Q: What does r²SCAN ΔSCF on r²SCAN+rVV10 geometries give for an Al atom (bonded to 3 N, and to O of the surface) of intact adsorbed Al(NEt2)3 on α-cristobalite SiO2(101) with 4.9 single silanols per nm² (coverage 0.61 per nm²) (remark: not checked against measurements; at best metastable, as a reacted form is lower)?
A: The core-level Al 2p3/2 binding-energy shift (relative to Al bonded to 3 N in gaseous Al(NEt2)3) is 0.57 eV, the initial-state part of the Al 2p3/2 shift (relative to Al bonded to 3 N in gaseous Al(NEt2)3) is 1.04 eV and the final-state (screening) part of the Al 2p3/2 shift (relative to Al bonded to 3 N in gaseous Al(NEt2)3) is -0.47 eV.